First-principles data

[HSEsol] ordered Mg0.75Zn0.25S in P-43m: net spin moment = 0.0 μB per atom
[DFT (PBEsol)] Cu6Zn2Ge in P-1: net spin moment = 0.0 μB per atom
[r2SCAN meta-GGA] BiU2ON in I-4m2: net spin moment = 0.8 μB per atom
[r2SCAN meta-GGA] Hf6NiGa2 in P-62m: net spin moment = 0.0 μB per atom
[r2SCAN meta-GGA] CuHg2AlTe4 in I-4: net spin moment = 0.0 μB per atom
[r2SCAN meta-GGA] SmMn4Al8 in I4/mmm (remark: 4f moments left out): net spin moment = 0.0 μB per atom
[r2SCAN meta-GGA] SrCaYRuO6 in P21: net spin moment = 0.0 μB per atom
[r2SCAN meta-GGA] Ca3CoIrO6 in R-3c: net spin moment = 0.0 μB per atom
[r2SCAN+rVV10] SbPO4 in P21/m: net spin moment = 0.0 μB per atom
[DFT (PBEsol)] Heusler Cu2ZrAl in Fm-3m: net spin moment = 0.0 μB per atom
[r2SCAN+rVV10] Rh3InPbS2 in R-3m: net spin moment = 0.0 μB per atom
[r2SCAN meta-GGA] TbNi6Ge4 in R-3m (remark: 4f moments left out; the magnetic order is undecided): net spin moment = 0.1 μB per atom
[r2SCAN meta-GGA] PrPd2Au4 in I4/mmm (remark: 4f moments left out): net spin moment = 0.0 μB per atom
[r2SCAN+rVV10] Cu2HgGeTe4 in I-4: net spin moment = 0.0 μB per atom
[r2SCAN+rVV10] BaBi2 in Cmcm: net spin moment = 0.0 μB per atom
[r2SCAN meta-GGA] Ba2HfTiO6 in P4/mmm: net spin moment = 0.0 μB per atom
[r2SCAN+D4] SiSeS in P21/c: net spin moment = 0.0 μB per atom
[r2SCAN+rVV10] As4Te3 in R-3m: net spin moment = 0.0 μB per atom
[r2SCAN+rVV10] NaNd5Se8 in I-4 (remark: 4f moments left out): net spin moment = 0.0 μB per atom
[r2SCAN meta-GGA] BaMgZn2 in Pnma: net spin moment = 0.0 μB per atom
[r2SCAN meta-GGA] HoTaC2 in R-3m (remark: 4f moments left out): net spin moment = 0.0 μB per atom
[r2SCAN+rVV10] Pr3Bi2Te in C2/c (remark: 4f moments left out): net spin moment = 0.0 μB per atom
[r2SCAN+U] CaMn2SnO6 in R3: net spin moment = 0.8 μB per atom
[r2SCAN meta-GGA] Ho2IrCu in P21/m (remark: 4f moments left out): net spin moment = 0.0 μB per atom